Simulation summary

Formula & Symmetry & Functional & Remark & Bulk/shear modulus ratio & Longitudinal sound velocity v$_L$ [km/s] & Transverse sound velocity [km/s] & Debye sound velocity v$_D$ [km/s] & T$_D$ [K] & κ$_{min}$ [W/mK] & expt. \\
\hline
trigonal Ba$_3$Mn$_2$MoO$_9$ & No. 164 & r2SCAN+U & metallic, and in good metals electrons carry most of the heat & 1.89 & 6.13 & 3.42 & 3.80 & 480 & 1.3 & - \\
orthorhombic CClLa$_2$N$_3$ & No. 65 & DFT (r2SCAN) & - & 2.94 & 4.86 & 2.35 & 2.64 & 299 & 0.77 & - \\
Hf2GeSb & P63/mmc & DFT (r2SCAN) & metallic, and in good metals electrons carry most of the heat & 1.75 & 4.41 & 2.51 & 2.79 & 296 & 0.67 & - \\
C16H20CoN14S2 & P-1 & r2SCAN+rVV10 & - & 2.59 & 3.96 & 2.00 & 2.24 & 309 & 0.95 & - \\
tetragonal Ga$_2$MgSe$_4$ & No. 82 & r2SCAN+rVV10 & - & 1.88 & 3.90 & 2.18 & 2.43 & 247 & 0.54 & - \\
tetragonal CuIrRh$_2$Y$_4$ & No. 123 & DFT (r2SCAN) & metallic, and in good metals electrons carry most of the heat & 3.19 & 4.28 & 2.01 & 2.27 & 248 & 0.62 & - \\
orthorhombic NiRu$_6$Ta$_5$ & No. 71 & DFT (r2SCAN) & metallic, and in good metals electrons carry most of the heat & 3.32 & 5.04 & 2.34 & 2.63 & 316 & 0.88 & - \\
orthorhombic AgCuS$_4$Sb & No. 74 & DFT (r2SCAN) & - & 3.01 & 4.45 & 2.13 & 2.40 & 260 & 0.64 & - \\
BaSrCa2Au4 & R-3m & DFT (r2SCAN) & metallic, and in good metals electrons carry most of the heat & 2.33 & 2.56 & 1.34 & 1.50 & 146 & 0.31 & - \\
orthorhombic AlCo$_2$ScY & No. 44 & DFT (r2SCAN) & metallic, and in good metals electrons carry most of the heat & 2.74 & 5.13 & 2.54 & 2.85 & 328 & 0.85 & - \\
orthorhombic Co$_2$Sc$_2$Ti & No. 71 & DFT (r2SCAN) & metallic, and in good metals electrons carry most of the heat & 2.90 & 5.65 & 2.75 & 3.09 & 362 & 0.96 & - \\
tetragonal AlLi$_2$Se$_4$Tl & No. 82 & r2SCAN+rVV10 & - & 2.37 & 3.51 & 1.82 & 2.04 & 208 & 0.47 & - \\
cubic FeGeRuTa & No. 216 & DFT (r2SCAN) & metallic, and in good metals electrons carry most of the heat & 3.19 & 5.10 & 2.40 & 2.70 & 333 & 0.95 & - \\
monoclinic Pt$_2$SSe$_3$Y$_6$ & No. 12 & DFT (r2SCAN) & metallic, and in good metals electrons carry most of the heat & 2.04 & 4.26 & 2.32 & 2.59 & 266 & 0.59 & - \\
hexagonal AgCuGaMg$_3$Y$_3$ & No. 174 & DFT (r2SCAN) & metallic, and in good metals electrons carry most of the heat & 2.09 & 4.66 & 2.52 & 2.81 & 297 & 0.68 & - \\
tetragonal CuGa$_2$NiY & No. 119 & DFT (r2SCAN) & metallic, and in good metals electrons carry most of the heat & 3.19 & 4.69 & 2.20 & 2.48 & 290 & 0.78 & - \\
rhombohedral Ca$_2$SrZn$_9$ & No. 166 & DFT (r2SCAN) & metallic, and in good metals electrons carry most of the heat & 1.65 & 4.39 & 2.54 & 2.82 & 315 & 0.74 & - \\
monoclinic AgO$_5$TeV & No. 14 & DFT (r2SCAN) & - & 2.51 & 3.61 & 1.84 & 2.06 & 255 & 0.70 & - \\
TaW4Mo4 & I4/mmm & DFT (r2SCAN) & metallic, and in good metals electrons carry most of the heat & 2.10 & 5.58 & 3.01 & 3.36 & 398 & 1.0 & - \\
tetragonal Mg$_4$Sc & No. 139 & DFT (r2SCAN) & metallic, and in good metals electrons carry most of the heat & 2.02 & 5.89 & 3.22 & 3.59 & 377 & 0.85 & - \\
NiWO4 & C2/m & r2SCAN+U & - & 2.63 & 5.67 & 2.85 & 3.20 & 411 & 1.2 & - \\
Pd4Ag3Ga & I4/mmm & DFT (r2SCAN) & metallic, and in good metals electrons carry most of the heat & 3.92 & 4.21 & 1.84 & 2.07 & 247 & 0.70 & - \\
tetragonal Cu$_2$LuSi$_2$ & No. 139 & DFT (r2SCAN) & metallic, and in good metals electrons carry most of the heat & 1.63 & 5.44 & 3.16 & 3.51 & 423 & 1.1 & Debye temperature = 376 K (polycrystal, calorimetric, from low-temperature T^3 term, low-temperature specific heat) \\
hexagonal CuGa$_2$Mg$_3$Y$_3$ & No. 189 & DFT (r2SCAN) & metallic, and in good metals electrons carry most of the heat & 1.47 & 5.22 & 3.12 & 3.45 & 366 & 0.81 & - \\
hexagonal Fe$_3$InSn$_2$ & No. 191 & DFT (r2SCAN) & metallic, and in good metals electrons carry most of the heat & 1.65 & 4.73 & 2.74 & 3.04 & 344 & 0.82 & - \\
Cs2Fe(SO4)2·6H2O & P21/c & r2SCAN+U & - & 2.98 & 3.65 & 1.76 & 1.98 & 259 & 0.77 & - \\
spinel HgIn$_2$S$_4$ & - & DFT (r2SCAN) & - & 3.16 & 4.26 & 2.01 & 2.26 & 236 & 0.56 & - \\
BaZnSn & P4/nmm & DFT (r2SCAN) & metallic, and in good metals electrons carry most of the heat & 1.58 & 3.29 & 1.93 & 2.14 & 203 & 0.41 & - \\
monoclinic C$_7$H$_7$BrN$_2$O & No. 4 & r2SCAN+rVV10 & - & 2.91 & 3.33 & 1.62 & 1.82 & 248 & 0.77 & - \\
monoclinic CoGeLa$_2$O$_6$ & No. 14 & r2SCAN+U & - & 2.18 & 6.17 & 3.29 & 3.68 & 479 & 1.4 & - \\
cubic AlHfIrMg & No. 216 & DFT (r2SCAN) & - & 2.18 & 4.85 & 2.59 & 2.89 & 340 & 0.87 & - \\
trigonal AlHf$_2$Ni$_4$Zn & No. 164 & DFT (r2SCAN) & metallic, and in good metals electrons carry most of the heat & 2.62 & 5.01 & 2.52 & 2.83 & 349 & 0.96 & - \\